How well do first-principles methods describe CeRh (Cmcm)?

Band gap. Experiment gives 0 eV (a metal, no gap). Calculations give 0.00 eV with DFT (r2SCAN) and 0.00 eV with DFT (PBE).